formula	space group	system	method	result
AlS	P2/m	temperature: 300	r²SCAN	lattice thermal conductivity along c at 300 K by the Boltzmann equation in r2SCAN 2.74 W/(m K)
BeZnO$_{2}$	I$\bar{4}$2d, No. 122	temperature: 300	r²SCAN	lattice thermal conductivity along c at 300 K by the Boltzmann equation in r2SCAN 23.49 W/(m K)
BePO$_{2}$N	P2$_{1}$, No. 4	temperature: 300	r²SCAN	lattice thermal conductivity along c at 300 K by the Boltzmann equation in r2SCAN 50.34 W/(m K)
WAlO$_{4}$	C2/m, No. 12	temperature: 300	r²SCAN	lattice thermal conductivity along c at 300 K by the Boltzmann equation in r2SCAN 27.25 W/(m K)
AlTlSiO$_{4}$	R3c, No. 161	temperature: 300	r²SCAN	lattice thermal conductivity along c at 300 K by the Boltzmann equation in r2SCAN 1.90 W/(m K)
Heusler Ru2TiSn	Fm-3m	temperature: 300	r2SCAN+rVV10	lattice thermal conductivity along c at 300 K by the Boltzmann equation in r2SCAN 21.08 W/(m K); rise in the lattice thermal conductivity in r2SCAN with dispersion forces at 300 K with one isotope of each element 23.8 %
AuSbTe	C2/c, No. 15	temperature: 300	r2SCAN+rVV10	lattice thermal conductivity along c at 300 K by the Boltzmann equation in r2SCAN 2.93 W/(m K)
Sn$_{2}$GeO$_{6}$	P4$_{2}$/mnm, No. 136	temperature: 300	r²SCAN	lattice thermal conductivity along c at 300 K by the Boltzmann equation in r2SCAN 32.08 W/(m K)